Computed values

interstitial F in amorphous In-Ga-Zn oxide (In:Ga:Zn = 3:1:1), at a site where it rests at charge -1 as a fluoride ion, with F bonded to In at 2.23 Å, In at 2.35 Å, In at 2.53 Å, Fermi level at the conduction band minimum, against ½F2 by HISS (remark: a learned potential made the glass; not checked against measurements; one site in one model) → E$_{f}$ (q = -1) -3.64 eV
a free-standing (001) film of 6 cation layers cut from polar orthorhombic (Pca21) Hf0.5Zr0.5O2, polar axis c, Hf and Zr in alternate planes, 1×2 cell, with 1 × (OH⁻ added on the positive face and H⁺ added on the negative face) per 53 Å² cell by HSE06 on r²SCAN+rVV10 geometries (remark: not checked against measurements; includes the effect of the field from its faces' net charge) → slab energy in excess of the bulk crystal and free H$_{2}$O at 0 K, divided by the total area of both surfaces 1.391 J m-2, formation energy relative to monoclinic P21/c bulk and gas-phase H$_{2}$O at 0 K 449.8 meV per cation
Y-doped AlN in the planar-constrained layered hexagonal phase (8.33% overall cation substitution, dopants only in every other (0001) plane), no external stress, supercell composition Al$_{44}$Y$_{4}$N$_{48}$ by r2SCAN (remark: not checked against measurements) → a lattice parameter 3.345 Å, unit-cell parameter c 4.281 Å
the first transition state in the aqueous cleavage of the Si-O bond of Si(CH2NH2)(OH)2-OSiH3 (a cluster model of a low-k film or a silane's monolayer) by HF2⁻, 3 further explicit waters, etchant at 1 mol/L, associative path; at this point: Si-F forms by B3LYP-D4/C-PCM → length of the Si–O bond to the leaving group 1.674 Å, unsigned wavenumber of the imaginary mode 163 1/cm, length of the partially formed Si-F bond 2.244 Å, attack angle relative to the bond to the leaving group 175 °